First-principles data

Formula & Case & Theory & Remark & Result \\
\hline
t-phase ZrO$_2$ (P42/nmc) with 6.25% Sc (cation-site basis) and 1.56% compensating O vacancies (O-site basis) & lattice-matched to the polar phase's (111) plane under +1% biaxial strain, own minimum-energy orientation, cation disorder from a single Zr$_{30}$Sc$_2$O$_{63}$ SQS & DFT (LDA) & not checked against measurements & computed energy gap (counting any defect levels) 3.9 eV \\
amorphous In-Zn-O with In:Zn = 1:1 & Zn atom (bonded to 4 O; 3.97 Å from the defect) at an O vacancy holding two H (charge +2; as one H on metal and a hydroxyl; the missing O was bonded to 3 In and 1 Zn; nearest metals Zn at 1.9 Å, In at 2.2 Å, In at 2.2 Å, In at 2.7 Å and Zn at 3.3 Å) & DFT (r2SCAN) & such values missed their lab check; a learned potential made the glass; the structure isn't a minimum in HSE06 & ⁶⁷Zn C_Q -12.8 MHz; EFG tensor asymmetry 0.37 \\
gaseous CrOBr⁺ & triplet, cation of: bromooxochromium & ωB97X-D3(BJ) & a ground state's spin is unsure & harmonic frequency 1 of 3 (lowest to highest) 159 cm^-1; harmonic frequency 2 of 3 (lowest to highest) 408 cm^-1; harmonic frequency 3 of 3 (lowest to highest) 1167 cm^-1 \\
Si + Br system (two neutral atoms in free space) & lowest state found, impact parameter b = 0, vs. E$_{cm}$ & scalar-relativistic MP2 & not checked against measurements & distance of closest approach at 1 eV 1.685 angstrom; distance of closest approach at 3 eV 1.621 angstrom; distance of closest approach at 10 eV 1.476 angstrom; distance of closest approach at 30 eV 1.272 angstrom; distance of closest approach at 100 eV 0.982 angstrom; distance of closest approach at 300 eV 0.722 angstrom \\